DFT results

Task: estimate the r2SCAN+rVV10 result for C<sub>16</sub>H<sub>14</sub>N<sub>2</sub>OS (P2<sub>1</sub>).
Answer: electrons per atom (filled shells, N 2p) 3.5, band centre from the valence band top (filled shells, N 2p) -3.91 eV, electrons per atom (filled shells, S 3p) 3.9 and band centre from the valence band top (filled shells, S 3p) -2.92 eV

Q: What does HSE06 hybrid DFT give for mercury indium iodide (Hg<sub>5</sub>InI) (Imm2)?
A: The computed band gap is 0.00 eV.

Task: estimate the HSE06 hybrid DFT result for Br<sub>2</sub>Cl<sub>4</sub>K<sub>2</sub>Re (C2/m).
Answer: computed least direct gap 3.01 eV

Q: What does r2SCAN meta-GGA give for sodium cobalt iridium sulfide (Na<sub>4</sub>CoIr<sub>3</sub>S<sub>8</sub>) (R-3m)?
A: The field gradient Vzz (Co) is 1.79 ×10²¹ V/m², the field gradient's asymmetry (Co) is 0.00, the quadrupole coupling size (Co) is 18.2 MHz and the highest NQR line (Co) is 3.89 MHz.

Task: estimate the r2SCAN+rVV10 result for C<sub>18</sub>H<sub>16</sub>N<sub>4</sub>Pt (C2/c).
Answer: distance to the next valence band 0.18 eV

Q: What does HSE06 hybrid DFT give for barium strontium palladium oxide (BaSrPdO<sub>3</sub>) (Imm2)?
A: The computed band gap is 2.04 eV.

Q: What does r2SCAN meta-GGA give for Chevrel phase LiMo<sub>6</sub>Se<sub>8</sub>?
A: The plasma frequency is 1.39 eV, the rms Fermi velocity is 1.46 ×10⁵ m/s, the resistivity times mean free path is 43.9 ×10⁻¹⁶ Ω m², the lowest plasma frequency is 1.21 eV, the highest plasma frequency is 1.47 eV and the resistivity times mean free path along best axis is 42.3 ×10⁻¹⁶ Ω m².

Q: What does r2SCAN meta-GGA give for rhombohedral yttrium oxide fluoride (R-3m)?
A: The elastic constant (C11) is 243 GPa, the elastic constant (C12) is 104 GPa, the elastic constant (C13) is 103 GPa, the elastic constant (C33) is 215 GPa, the elastic constant (C44) is 83.8 GPa and the elastic constant (C14) is 26.0 GPa.

Q: What does r2SCAN+rVV10 give for gallium sesquitelluride (Ga<sub>2</sub>Te<sub>3</sub>) (C2/m)?
A: The formation energy is -0.28 eV per atom.
Measurements on Ga2Te3 (F-43m) find a formation enthalpy of -199 kJ/mol (298 K, calorimetry).

Task: estimate the r2SCAN+rVV10 result for AsLa<sub>4</sub>STe<sub>2</sub> (P2/m).
Answer: unscreened plasma energy of free electrons 2.91 eV, least unscreened plasma energy over polarisations 2.28 eV, lowest plasmon 10.86 eV, sunlight absorbed by an opaque piece 58 %, daylight through a 10 nm film 70 % and width of hyperbolic range 0.16 eV

Task: estimate the HSE06 hybrid DFT result for barium yttrium uranium oxide (Ba<sub>2</sub>YUO<sub>6</sub>) (I4/m).
Answer: sizes of the largest moments within atomic spheres (U) 0.88 μB

Q: What does r2SCAN meta-GGA give for LaRuZn<sub>2</sub> intermetallic (C2/c)?
A: The quadrupole coupling size (Ru) is 206 MHz, the highest NQR line (Ru) is 60.4 MHz, the field gradient Vzz (Zn) is 5.34 ×10²¹ V/m², the field gradient's asymmetry (Zn) is 0.77, the quadrupole coupling size (Zn) is 15.8 MHz and the highest NQR line (Zn) is 4.33 MHz.

Task: estimate the r2SCAN+rVV10 shifted to the HSE06 gap result for C<sub>5</sub>H<sub>12</sub>CuN<sub>2</sub>O<sub>4</sub> (P-1).
Answer: refractive index at 589 nm (at 42° from c) 1.62, refractive index at 589 nm (at 53° from c) 1.66 and refractive index at 589 nm (at 39° from a) 1.73

Q: What does r2SCAN+U give for sekaninaite (Al<sub>4</sub>Fe<sub>2</sub>O<sub>18</sub>Si<sub>5</sub>)?
A: The electron effective mass is 22.00 electron masses.

Q: What does r2SCAN meta-GGA give for Mg2ZrIr (F-43m)?
A: The magnetisation is 0.050 T and the spin polarisation at Fermi level is 2 %.

Task: estimate the r2SCAN+U result for lanthanum cobalt titanium oxide (La<sub>2</sub>CoTi<sub>3</sub>O<sub>10</sub>) (I-4m2).
Answer: electron density of states mass 1.3 m_e, effective density of conduction states at 300 K 3.6e+19 per cm³, distance to the next conduction band of its spin 0.21 eV, hole mass 9.6 m_e, hole density of states mass 6.7 m_e and effective density of valence states at 300 K 4.3e+20 per cm³